When SOCl2/Si(111):H, with each top-layer Si bonded to a single H (molecularly adsorbed at 0.87 per nm²) is calculated with r2SCAN+rVV10 (remark: not checked against measurements; at best metastable, as a reacted form is lower in r2SCAN+rVV10), the energy of adsorption, negative when adsorption is favorable is -0.30 eV.

We ran HSE06 ΔSCF on r2SCAN+rVV10 geometries on a C atom (in C2H5Zn; bonded to 2 H, C and Zn) of the adsorbed product of the step C-H* + ZnEt2 → C-ZnEt* + C2H6 on fully H-terminated diamond(111), one H per top-layer C (at a coverage of 1.14/nm²) (remark: not checked against measurements; the product may have lower forms) and found that its C 1s binding energy shift referenced to C bonded to 2 H, C and Zn in gaseous diethylzinc is -1.53 eV.

We ran r2SCAN on HSE06 geometries on Ru in an interstitial position (Ru_i) in wurtzite gallium mononitride (charge +1, spin 1/2, about Cs symmetry, nucleus: Ga with 4 N at 1.90 to 1.94 Å, 4.2 Å from the atom with the most spin) (remark: this charge is never the stable one; the isotropic part lacks core polarization; in a test radical the isotropic part was over 25% off the all-electron value) and found that its isotropic hf interaction constant a of ⁶⁹Ga is 258 MHz and its axial hyperfine coupling constant b of ⁶⁹Ga (with A∥ = a + 2b) is 11.5 MHz.

We ran PW6B95-D3(BJ)//ωB97X-D3(BJ) on the gas-phase silylation reaction MoCl5 + Si2Cl6 → Mo(SiCl3)Cl4 + SiCl4 (remark: not checked against measurements; an atom bridges the metal and another atom in the product) and found that its ΔH_rxn at 298 K is -48.3 kJ/mol.

When the recoil ejection of SiCl from the surface of Si0.5Ge0.5(100)-(2×1), with one Cl on each dimer atom (kick 25° from the outward normal at a random open azimuth to the group SiCl as a whole, which has 3 Si-Ge bonds to the surface and whose Si lies 2.03 Å below the highest atom, 1.22 nm² cell at 0 K) is calculated with PBEsol on r2SCAN geometries (remark: not checked against measurements), the unrelaxed binding energy of SiCl (cost of removal as a neutral unit, all atoms fixed) is 5.48 eV.

We ran HSE06 on substitutional Mg on the Si site neighboring substitutional Sn on the Si site (Mg_Si–Sn_Si) in α-quartz silicon(IV) oxide (charge -1, spin 1/2, about C1 symmetry, nucleus: Si with 4 O at 1.60 to 1.63 Å, 3.37 Å from the atom with the most spin) (remark: HSE06, which gave the structure, may spread the hole too far; the isotropic part lacks core polarization) and found that its ²⁹Si A-tensor principal component of least magnitude is 9.66 MHz, its intermediate-magnitude principal value of the ²⁹Si hyperfine tensor is 14.7 MHz and its largest-magnitude principal component of A(²⁹Si) is 15.3 MHz.

We ran r²SCAN on an In atom (neighbours O at 2.07, 2.13, 2.15, 2.17 and 2.17 Å; nearest metal Ga at 3.08 Å; 3.81 Å from the defect) at interstitial H (charge +1; as a hydroxyl; nearest metals Zn at 2.6 Å, In at 2.6 Å, In at 2.7 Å, Zn at 2.9 Å and Ga at 3.2 Å) in amorphous InGaZnO4 (cooled at 270 K/ps) (remark: not checked against measurements; a learned potential made the glass; includes a lasting rearrangement of the glass; without the cell's charged background, about 0.2 eV higher per unit of positive charge; with the core hole its sign may differ) and found that its In 1s XPS binding energy shift (initial-state approximation) referenced to the mean of all In sites in the defect-free film is 0.33 eV and its In 1s BE shift (initial state only, same atom, defective minus pristine) is 0.26 eV.

We ran HSE06 ΔSCF on a Ge atom (bonded to 3 Si at 2.39 to 2.72 Å and 1 Ge at 2.43 Å; 2.1 Å from the defect's centre; 7.7 Å into the Si0.75Ge0.25 from the other interface) at a Si vacancy (charge -2; 8.9 Å into the Si0.75Ge0.25 from the interface) in a stack of SiO2 on Si0.75Ge0.25(001) strained to Si (remark: atoms' shifts narrowly missed their lab check; one small model of the interface; the alloy is an ordered stand-in) and found that its Ge 2p CLS vs. the same atom with the defect absent is -0.99 eV.

We ran rev-vdW-DF2 on the reaction Ru(CH2CHCHCH2)(PhEt)* + O* → Ru(CH2CHCHCH2)* + cyclo[C(CH2CH3)(O)CHCHCHCHCH]* on Ru(0001) (PhEt: ethylbenzene) (remark: the saddle is only one stage's, and another may be higher; a lower path, on which other bonds change too, may exist; the barrier may be far too high, as the path may not begin at the reactant's lowest pose; the path may not begin at the reactant's pose; DFT didn't follow the whole path) and found that its transition-state Ru–C bond length for the bond being broken is 2.16 Å, its forming C-O bond distance at the TS is 1.86 Å, its ν‡ (magnitude of the imaginary frequency, fixed slab) is 420 cm^-1, its net QTAIM charge on the adsorbate in the transition state is -0.80 e and its zero-point energy correction to the forward activation energy is 0.04 eV.

We ran PBEsol ΔSCF on r2SCAN geometries on a Mo atom (bonded to 1 Si at 2.47 Å and 12 Mo at 2.62 to 3.15 Å; bonded to the added Si; 2.3 Å into the electrode from the electrode's outer plane) at Si on Mo's site (0.4 Å into the electrode from the electrode's outer plane) in a stack of Mo(110)–monoclinic HfO2(010)–Mo(110) junction with O added at an areal density of 5.6 nm⁻² (remark: atoms' shifts narrowly missed their lab check; one small model of the interface; includes a wider rearrangement of the stack) and found that its Mo 3d5/2 BE (vs. EF, calibrated to one measured line) is 227.99 eV, its Mo 3d core-level shift (CLS) referenced to the mean binding energy within the electrode in the absence of the defect is -0.20 eV, its molybdenum 3d chemical shift excluding final-state screening, referred to the average photoemission line inside the electrode when the defect is not present is -0.19 eV and its screening term of ΔBE(Mo 3d) vs. avg. BE inside the electrode without the defect is -0.01 eV.

We ran HSE06 on a Ga dangling bond (backed by three As) with Ge in place of the Ga near the interface of Al2O3 on In0.5Ga0.5As(110) (0.8 Å into the In0.5Ga0.5As from interface 2, the lower (110) face of In0.5Ga0.5As against Al2O3) (remark: one site in one model; this method missed its lab check) and found that its isotropic Ge-73 hyperfine coupling constant of the atom with the largest spin density, charge state +1 is -197.6 MHz.

We ran r2SCAN+rVV10 on r2SCAN geometries on an extra Ga atom in silicon-rich hydrogenated amorphous silicon nitride (SiN:H) with 13% H (Fermi level at mid-gap) (remark: not checked against measurements; the glass is a bond-switching model) and found that its ground-state charge state is 1 e.

When an O atom (bonded to 2 Ga and 1 Zn; 3.25 Å from the defect) at an O vacancy holding one H (charge +1; as H on metal; the missing O was bonded to 1 Ga and 3 Zn; nearest metals Ga at 1.8 Å, Zn at 2.3 Å, Zn at 2.4 Å, Zn at 2.5 Å and Zn at 3.6 Å) in amorphous Ga-Zn oxide (Ga:Zn = 1:2) is calculated with r²SCAN (remark: not checked against measurements; a learned potential made the glass; without the cell's charged background, about 0.2 eV higher per unit of positive charge; with the core hole its sign may differ), the O 1s XPS binding energy shift (initial-state approximation) referenced to the mean of all O sites in the defect-free film is -0.20 eV and the O 1s BE shift (initial state only, same atom, defective minus pristine) is -0.12 eV.

When substitutional Ca on the Al site (Ca_Al) in wurtzite aluminium nitride (charge +1, spin 1, about Cs symmetry, nucleus: Al with 4 N at 1.85 to 1.94 Å, 1.94 Å from the atom with the most spin, mean of 2 alike) is calculated with DD-PBE0 on HSE06 geometries, the e²qQ/h of ²⁷Al is 9.40 MHz and the site spin magnetisation (Voronoi-cell integration) is -0.002 electrons.

We ran r²SCAN on the 14 non-hydroxyl O atoms (those within 4 Å of the defect) at two interstitial H from a split H2 (charge 0; as one H on metal and a hydroxyl; the metals nearest to either H are Zn at 1.7 Å, Zn at 1.8 Å, Zn at 2.2 Å, In at 2.6 Å and In at 2.8 Å) in amorphous indium gallium zinc oxide with an atomic ratio of In:Ga:Zn = 2:1:3 (remark: not checked against measurements; a learned potential made the glass) and found that its mean initial-state O 1s core-level shift (CLS) in binding energy vs. the same atoms without the defect is 0.00 eV.

When Ir(EtCp)(chd) adsorbed on Ir(111) precovered with 5.6 NH per nm² (1.61 nm² cell, chd: 1,3-cyclohexadiene) is calculated with rev-vdW-DF2 (remark: this method missed its lab check on clean surfaces; the layer rearranges into a lower form than its reference; the search may have missed a lower arrangement of the layer), the Ead (negative = bound) is -0.79 eV.

We ran HSE06 on r2SCAN geometries on the nearest metal to an H on metal at an O vacancy holding one H (charge -1; with two electrons trapped on metals) in amorphous-phase Ga2O3 (remark: such values missed their lab check; a learned potential made the glass; some sites aren't minima in HSE06; some sites include a lasting rearrangement of the glass) and found that its site-averaged magnitude of the ⁷¹Ga NMR quadrupolar coupling C_Q (24 such Ga sites) is 25.7 MHz, its magnitude of the weakest ⁷¹Ga NMR quadrupolar coupling C_Q among 24 such Ga sites is 11.8 MHz, its ⁷¹Ga nuclear quadrupole coupling constant C_Q (largest absolute value, 24 sites with Ga in that position) is 48.8 MHz, its 1σ spread in the absolute ⁷¹Ga quadrupole coupling constant C_Q across 24 sites where the atom is Ga is 9.3 MHz, its average absolute ⁷¹Ga C_Q of the 7 Ga sites with 3 O bonds and 1 H bonds is 24.2 MHz and its average absolute ⁷¹Ga C_Q of the 16 Ga sites with 4 O bonds and 1 H bonds is 26.1 MHz.

When the bond-breaking step SiH2CH3* → CH3* + SiH2* on the Mo/Si-terminated (110) slab of tetragonal MoSi2 is calculated with rev-vdW-DF2, the transition-state C–Si bond length for the bond being broken is 2.46 Å, the ν‡ (magnitude of the imaginary frequency, fixed slab) is 176 cm^-1, the net QTAIM charge on the adsorbate in the transition state is -0.35 e and the zero-point energy correction to the forward activation energy is -0.04 eV.

We ran r²SCAN on an In atom (bonded to 6 O; 2.74 Å from the defect) at interstitial H (charge +1; as a hydroxyl; nearest metals Ga at 2.5 Å, Ga at 2.5 Å, Zn at 2.6 Å, In at 2.7 Å and In at 2.7 Å) in amorphous In-Ga-Zn oxide (In:Ga:Zn = 2:1:2) (remark: such values missed their lab check, which had only other elements; a learned potential made the glass; includes a lasting rearrangement of the glass) and found that its quadrupole coupling constant C_Q of ¹¹⁵In is -201 MHz and its electric field gradient asymmetry parameter is 0.36.

When aqueous [Cr(NO3)2(H2O)4]⁺ (octahedral, quartet, ligand bound by 2 O; ligand, in any protonation state: nitrate) is calculated with B3LYP-D4/C-PCM with no outer waters, the Cr-O(ligand) coordination bond length is 1.977 Å, the shortest chromium–water bond length is 1.995 Å and the d_max(Cr–OH2) is 2.017 Å.

When an O₂Ge-back-bonded Ge dangling bond near the GeO2/Ge(001) interface of model 2 (1.1 Å into the amorphous GeO2 from interface 1, total charge 0, reaction: Ge-H → bare Ge + H on a nearby anion) is calculated with HSE06 + transition-state theory with a kT/h prefactor (remark: one path at one site in one model; an end point may not be fully relaxed; not checked against measurements), the log₁₀ of the forward reaction rate (s⁻¹) including zero-point energy at 125 °C is -0.2 and the log₁₀ of the forward reaction rate (s⁻¹) including zero-point energy at 400 °C is 5.4.

We ran DD-PBE0 on HSE06 geometries on substitutional Sc on the Mg site neighboring a vacant Mg site (Sc_Mg–Va_Mg) in rock-salt magnesium monoxide (charge 0, spin 1/2, about Cs symmetry, nucleus: Mg with 6 O at 2.01 to 2.22 Å, 2.22 Å from the atom with the most spin) (remark: HSE06, which gave the structure, may spread the hole too far; the isotropic part lacks core polarization) and found that its isotropic HFCC of magnesium-25 is 5.04 MHz and its axial component b of the ²⁵Mg hyperfine tensor (A∥ = A_iso + 2b) is -0.95 MHz.

We ran rev-vdW-DF2 on the surface reaction CH3OH* → CH3* + OH* on Mo(110) precovered with 1.7 PhEt/nm² (1.75 nm² cell, PhEt: ethylbenzene) (remark: this method missed its lab check on clean surfaces' barriers; the search may have missed a lower arrangement of the layer) and found that its transition-state energy relative to the adsorbed reactant is 1.04 eV, its ETS − E(separately adsorbed products) is 2.97 eV and its apparent activation energy relative to the gas-phase reactant is 0.41 eV.

We ran transition-state theory on HSE06//r2SCAN+rVV10 with r2SCAN+rVV10's prefactor on an isolated Ni adatom on single-layer WS2 (remark: the same calculation in r2SCAN+rVV10 missed its lab check on barriers) and found that its jump rate per path along the easiest diffusion direction at 25 °C is 0.021 s⁻¹, its jump rate per path along the easiest diffusion direction at 100 °C is 16 s⁻¹, its jump rate per path along the easiest diffusion direction at 250 °C is 33000 s⁻¹ and its jump rate per path along the easiest diffusion direction at 400 °C is 2.3e+06 s⁻¹.

When a C atom (bonded to H and 2 C; one of 5 alike) of intact adsorbed aniline on bare Cu2O (111) substrate (at a coverage of 0.81/nm²) is calculated with r2SCAN ΔSCF on r2SCAN+rVV10 geometries (remark: its lab check passed, but had no case like this; another termination may be more stable; the surface is metastable, as it has a lower form; includes a rearrangement of the slab; less sure, as electrons probably drifted into a level that the hole pulls down), the C 1s core ionization energy (relative to the vacuum level of the surface with no adsorbate, calibrated using one experimental peak) is 289.86 eV.

When substitutional In on the Hf site neighboring substitutional Zr on the Hf site (In_Hf–Zr_Hf) in monoclinic hafnium(IV) oxide (spin-1/2 center with charge 0 and roughly C1 symmetry) is calculated with r2SCAN on HSE06 geometries, the net unpaired spin on all hafnium atoms combined is -0.03 electrons, the net unpaired spin on all indium atoms combined is 0.00 electrons, the net unpaired spin on all oxygen atoms combined is 1.03 electrons and the net unpaired spin on all zirconium atoms combined is 0.00 electrons.

When a Zn atom (bonded to 5 O at 1.91 to 2.36 Å) in amorphous In-Zn oxide (In:Zn = 2:1) (defect-free, quenched sample 8) is calculated with LAK on r2SCAN geometries (remark: such values missed their lab check; a learned potential made the glass), the QCC C_Q for Zn-67 is -23.2 MHz.

We ran PBE0-D3(BJ)/SMD//B3LYP-D4 on the NH3-assisted oxidation by H2O2 in water of the Si-Ge bond in a SiH2(OH)-GeH3 cluster representing SiGe (stepwise oxidation mechanism, with 3 additional explicit waters, etchant as a preformed complex at 1 M) (remark: this method missed its lab check; ωB97M-V's barriers for Ge and SiGe are far above those from measured etch rates) and found that its ΔG‡ at 25 °C (maximum rise in G from the reactants or any prior minimum) is 35.7 kJ/mol and its log10 k (Eyring, per bond, k in s⁻¹, 25 °C, 1 M preassociated etchant) is 6.5.

When Mg on In's site next to Ti on In's site in bixbyite In2O3 in Ia-3 (charge +1, spin 1/2, on the In site with 6 O at a mean 2.18 Å and the In site with 6 O at a mean 2.19 Å, about C1 symmetry, nucleus: In with 6 O at 2.12 to 2.36 Å, 2.36 Å from the atom with the most spin) is calculated with PBEsol on HSE06 geometries (remark: a lower, rearranged state exists; the isotropic part lacks core polarization), the ¹¹⁵In isotropic hyperfine constant is -28.4 MHz and the b(¹¹⁵In) (A∥ = a + 2b) is -1.16 MHz.

When the reaction Al(hfac)Cl2* → AlCl2* + hfac* on Al/Cu-terminated η2-CuAl(001) (axes b < c < a) (hfac: hexafluoroacetylacetonate) is calculated with harmonic transition-state theory on optB88-vdW//rev-vdW-DF2 (remark: the same calculation in rev-vdW-DF2 missed its lab check on barriers), the log₁₀ of the forward rate constant kf (s⁻¹) at 200 °C is -1.9, the log₁₀ of the forward rate constant kf (s⁻¹) at 300 °C is 0.8, the log₁₀ of the forward rate constant kf (s⁻¹) at 400 °C is 2.8, the log10 of the reverse rate coefficient in s⁻¹ per surface site at 300 °C, for unit coverages of the reacting species is 6.8 and the log₁₀ of the surface reaction probability per collision from the gas phase at 300 °C is 0.0.

When a surface O atom (bonded to 2 H and Zn; donating an H bond to O; 0.6 Å above the adsorbate-free surface's top heavy atom) beside reacted trisilylamine (split into H8NSi3 (on O and Zn) and H (on Zn)) on (0001)-oriented wurtzite-phase ZnO, surface-hydroxylated to 5.6 bridging OH groups/nm² (at a coverage of 0.92/nm²) is calculated with HSE06 ΔSCF on r2SCAN+rVV10 geometries (remark: its lab check passed, but had no case like this; the slab has an unscreened polarization field; the slab's own field lowers the top's lines by roughly 0.2 eV against the substrate's; other products may be lower), the O 1s core ionization energy (relative to the vacuum level of the surface with no adsorbate, calibrated using one experimental peak) is 536.51 eV and the O 1s chemical shift referenced to the substrate's own O 1s line is 3.39 eV.

We ran harmonic transition-state theory on RPBE//rev-vdW-DF2 on the reaction Hf(CH3O)(MeCp)2(CH3)* → Hf(CH3O)(MeCp)2(CH2)* + H* on Hf/N-terminated HfN(100) (remark: the reactant is unbound in this method, so this means little) and found that its log₁₀ of the forward rate constant kf (s⁻¹) at 200 °C is 1.9, its log₁₀ of the forward rate constant kf (s⁻¹) at 300 °C is 3.8 and its log₁₀ of the forward rate constant kf (s⁻¹) at 400 °C is 5.1.